{"formula": "W2TaB6", "sg": "R-3m", "xc": "RPA@r2SCAN", "energy relative to the composition-weighted average of TaB2 and WB2 in their P6/mmm forms [meV/atom]": -16.13}